Simulation summary

When adsorbed CH2CCHC(CH2)OH on the Si-terminated (011) facet of PtSi (axes chosen so that b < a < c) is calculated with RPBE//rev-vdW-DF2 (remark: the same calculation in rev-vdW-DF2 missed its lab check on binding energies), the ΔG of adsorption at 200 °C and a pressure of 10 Pa, harmonic adsorbate model is -0.52 eV, the ΔG of adsorption at 300 °C and a pressure of 10 Pa, harmonic adsorbate model is -0.23 eV and the ΔG of adsorption at 400 °C and a pressure of 10 Pa, harmonic adsorbate model is 0.06 eV.
When adsorbed MoBr4 on Si-terminated tetragonal MoSi2(112) is calculated with RPBE//rev-vdW-DF2 (remark: the same calculation in rev-vdW-DF2 missed its lab check on binding energies), the ΔG of adsorption at 200 °C and a pressure of 10 Pa, harmonic adsorbate model is 0.06 eV, the ΔG of adsorption at 300 °C and a pressure of 10 Pa, harmonic adsorbate model is 0.34 eV and the ΔG of adsorption at 400 °C and a pressure of 10 Pa, harmonic adsorbate model is 0.62 eV.